indium phosphide (InP), P-site F (FP), μi = μi(pure element) for every species by r2SCAN+rVV10 with HSE06 band edges (remark: not checked against measurements) -> defect formation energy E^f for a mid-gap Fermi level -1.57 eV, most stable charge state with the Fermi level at midgap 0.00 e
anatase TiO2 (space group I41/amd), B on O's site, with the pure elements as reservoirs by HSE06 hybrid DFT (remark: an unsure finite-size correction; not checked against measurements) -> defect formation energy E^f for a mid-gap Fermi level -4.36 eV, most stable charge state with the Fermi level at midgap 5 e, E_form at the VBM (q = +5) -13.57 eV
2H-WS2 (space group P63/mmc), interstitial Al, with the pure elements as reservoirs by r2SCAN+rVV10 with HSE06 band edges (remark: a lower state may be missing; not checked against measurements) -> defect formation energy E^f for a mid-gap Fermi level 2.09 eV, most stable charge state with the Fermi level at midgap 1 e
o-hafnium oxide (space group Pca21, no. 29), Ti interstitial (Ti_i), growth conditions chosen to minimise the dopant's formation energy, Ti chemical potential -0.22 eV referenced to the element by r2SCAN with HSE06 band edges (remark: a lower state may be missing; not checked against measurements) -> defect formation energy E^f for a mid-gap Fermi level 2.02 eV
rhombohedral bismuth telluride, Te-site As (AsTe), using pure-element chemical potentials, for the 6c site with 3 Bi and 2 Te contacts averaging 3.36 Å by HSE06 hybrid DFT (remark: not checked against measurements) -> defect formation energy E^f for a mid-gap Fermi level 0.77 eV, most stable charge state with the Fermi level at midgap -1 e, E_form at the VBM (q = -1) 1.19 eV
GeSi3 (space group P-4m2, no. 115), Si-site Mn (MnSi), ordered alloy, Wyckoff position 2g with 2 Si and 2 Ge neighbors at an average distance of 2.38 Å, chemical potentials of the pure elements by HSE06 hybrid DFT (remark: a hybrid suits this metal reservoir poorly; not checked against measurements) -> defect formation energy E^f for a mid-gap Fermi level 1.69 eV, most stable charge state with the Fermi level at midgap -1 e, E_form at the VBM (q = +1) 1.56 eV, E_form at the VBM (q = 0) 1.69 eV, E_form at the VBM (q = -1) 2.15 eV
beta-molybdenum disilicide (space group P6222, no. 180), Si-site Bi (BiSi), μi = μi(pure element) for every species by r2SCAN with HSE06 band edges (remark: an unsure finite-size correction; not checked against measurements) -> defect formation energy E^f for a mid-gap Fermi level 4.82 eV, most stable charge state with the Fermi level at midgap 1 e
tetragonal BaTiO3 (space group P4mm), Sn on Ti's site, with the pure elements as reservoirs by rev-vdW-DF2 with HSE06 band edges (remark: the perfect host is probably unstable at 0 K; not checked against measurements) -> defect formation energy E^f for a mid-gap Fermi level 4.81 eV, most stable charge state with the Fermi level at midgap 0.00 e
α-quartz silica (space group P3221, no. 154), O-site F (FO), μi = μi(pure element) for every species by r2SCAN with HSE06 band edges (remark: not checked against measurements) -> defect formation energy E^f for a mid-gap Fermi level 1.25 eV, most stable charge state with the Fermi level at midgap 1 e
monoclinic ZrO2 (space group P21/c), Al on Zr's site, with the pure elements as reservoirs by r2SCAN with HSE06 band edges (remark: not checked against measurements) -> defect formation energy E^f for a mid-gap Fermi level 3.70 eV, most stable charge state with the Fermi level at midgap -1 e
4H-silicon carbide (space group P63mc, no. 186), C-site Y (YC), Wyckoff site 2a, coordination number 4 with Si ligands, mean distance 1.89 Å, each chemical potential equal to the energy per atom of the pure element by rev-vdW-DF2 with HSE06 band edges (remark: not converged with the cell's size; not checked against measurements) -> defect formation energy E^f for a mid-gap Fermi level 9.10 eV, most stable charge state with the Fermi level at midgap 2 e
silicon (Si), substitutional As (AsSi), μi = μi(pure element) for every species by r2SCAN with HSE06 band edges (remark: not checked against measurements) -> defect formation energy E^f for a mid-gap Fermi level 0.09 eV, most stable charge state with the Fermi level at midgap 1 e